PBE predicts that a (11-20)-oriented surface of CoNiGe2Si2 [R-3m, no. 166] (7.7 Å thick film) has a D(E) averaged from about 0.2 eV below to about 0.2 eV above E_F of 0.439 states/eV per atom.